DFT results

GGA-PBEsol run on perovskite compound SrTiO3, (111) film clamped to the lattice of SrRuO3, space group R3c, pseudocubic axes a ≤ b ≤ c (remark: the same calculation in PBEsol on the r2SCAN+rVV10 structure missed its lab check) finished: high-frequency dielectric constant along a = 6.14, ion-clamped dielectric constant along b = 6.14, high-frequency dielectric constant along c = 6.17
GGA-PBEsol run on (110)-stacked superlattice of SrO and BaO, both in the sodium chloride structure, 3 and 1 cation planes in turn, stress-free, space group Pmmm, pseudocubic axes a ≤ b (remark: the same calculation in PBEsol on the r2SCAN+rVV10 structure missed its lab check) finished: high-frequency dielectric constant along a = 3.99, ion-clamped dielectric constant along b = 3.99, high-frequency dielectric constant along c = 4.00
LDA run on anatase TiO2:Al,Sb (1 Al and 1 Sb at Ti sites, 16-formula-unit cell), lowest arrangement found, stress-free, space group Pmm2, the ideal anatase cell's axes a ≤ b (remark: the same calculation in PBEsol on the r2SCAN+rVV10 structure missed its lab check) finished: high-frequency dielectric constant along a = 6.39, ion-clamped dielectric constant along b = 6.35, high-frequency dielectric constant along c = 5.89
LDA run on Ruddlesden-Popper Sr2TiO4, (001) film at +1% biaxial strain, space group I4/mmm, the ideal Ruddlesden-Popper cell's axes a ≤ b (remark: the same calculation in PBEsol on the r2SCAN+rVV10 structure missed its lab check) finished: high-frequency dielectric constant along a = 5.11, ion-clamped dielectric constant along b = 5.11, high-frequency dielectric constant along c = 4.86
PBEsol on r²SCAN+rVV10 geometries run on CaTiO3 (perovskite, 8 f.u. cell, 1 Nb in place of Ti, 1 N in place of O), lowest arrangement found, stress-free, space group P1, pseudocubic axes a ≤ b ≤ c (remark: this method missed its lab check) finished: high-frequency dielectric constant along a = 6.20, ion-clamped dielectric constant along b = 6.21, high-frequency dielectric constant along c = 6.47
GGA-PBEsol run on rutile-structured TiO2 with 2 aluminum substituted for titanium and 1 missing oxygen atom per 16 formula units, lowest arrangement found, (110) film clamped to the lattice of SnO2, space group P1, the ideal rutile cell's axes a ≤ b (remark: the same calculation in PBEsol on the r2SCAN+rVV10 structure missed its lab check; the rutile cell can't hold a distortion that may lower it; for one orientation of the dopants) finished: high-frequency dielectric constant along a = 5.63, ion-clamped dielectric constant along b = 5.67, high-frequency dielectric constant along c = 6.34
LDA run on perovskite compound CaTiO3, (001) film at +2% biaxial strain, space group Pmn21, pseudocubic axes a ≤ b (remark: the same calculation in PBEsol on the r2SCAN+rVV10 structure missed its lab check) finished: high-frequency dielectric constant along a = 5.99, ion-clamped dielectric constant along b = 5.99, high-frequency dielectric constant along c = 6.21
GGA-PBEsol run on rutile-structured TiO2, (101) film clamped to the lattice of RhO2, space group P21/c, the ideal rutile cell's axes (remark: the same calculation in PBEsol on the r2SCAN+rVV10 structure missed its lab check) finished: high-frequency dielectric constant along a = 7.58, ion-clamped dielectric constant along b = 7.34, high-frequency dielectric constant along c = 8.77
GGA-PBEsol run on anatase TiO2, (001) film at -0.5% biaxial strain, space group I41/amd, the ideal anatase cell's axes a ≤ b (remark: the same calculation in PBEsol on the r2SCAN+rVV10 structure missed its lab check) finished: high-frequency dielectric constant along a = 6.85, ion-clamped dielectric constant along b = 6.85, high-frequency dielectric constant along c = 6.24
GGA-PBEsol run on perovskite compound CaHfO3, (110) film at +2% biaxial strain, space group Pnma, pseudocubic axes a ≤ b (remark: the same calculation in PBEsol on the r2SCAN+rVV10 structure missed its lab check) finished: high-frequency dielectric constant along a = 4.45, ion-clamped dielectric constant along b = 4.45, high-frequency dielectric constant along c = 4.42
PBEsol on r²SCAN+rVV10 geometries run on perovskite compound SrZrO3, (111) film at 0% biaxial strain, space group Pnma, pseudocubic axes a ≤ b ≤ c (remark: this method missed its lab check) finished: high-frequency dielectric constant along a = 4.65, ion-clamped dielectric constant along b = 4.68, high-frequency dielectric constant along c = 4.68
GGA-PBEsol run on periodic anatase TiO2/GeO2 (100) heterostructure, 1 and 1 cation planes in turn, stress-free, space group P21/m, the ideal anatase cell's axes (remark: the same calculation in PBEsol on the r2SCAN+rVV10 structure missed its lab check) finished: high-frequency dielectric constant along a = 5.37, ion-clamped dielectric constant along b = 5.37, high-frequency dielectric constant along c = 5.17
LDA run on perovskite PbTiO3, (001) film at -2% biaxial strain, space group P4mm, pseudocubic axes a ≤ b (remark: the same calculation in PBEsol on the r2SCAN+rVV10 structure missed its lab check) finished: high-frequency dielectric constant along a = 7.61, ion-clamped dielectric constant along b = 7.61, high-frequency dielectric constant along c = 7.02
PBEsol on r²SCAN+rVV10 geometries run on SrTiO3 (perovskite, 8 f.u. cell, 1 Ta in place of Ti, 1 N in place of O), lowest arrangement found, stress-free, space group P1, pseudocubic axes a ≤ b ≤ c (remark: this method missed its lab check) finished: high-frequency dielectric constant along a = 6.19, ion-clamped dielectric constant along b = 6.17, high-frequency dielectric constant along c = 6.46
LDA run on Ba2HfO4 in the Ruddlesden-Popper structure, stress-free, space group I4/mmm, the ideal Ruddlesden-Popper cell's axes a ≤ b (remark: the same calculation in PBEsol on the r2SCAN+rVV10 structure missed its lab check) finished: high-frequency dielectric constant along a = 4.42, ion-clamped dielectric constant along b = 4.42, high-frequency dielectric constant along c = 4.56
LDA run on perovskite compound CaTiO3, (111) film clamped to the lattice of SrRuO3, space group Pc, pseudocubic axes a ≤ b ≤ c (remark: the same calculation in PBEsol on the r2SCAN+rVV10 structure missed its lab check) finished: high-frequency dielectric constant along a = 6.25, ion-clamped dielectric constant along b = 6.25, high-frequency dielectric constant along c = 6.11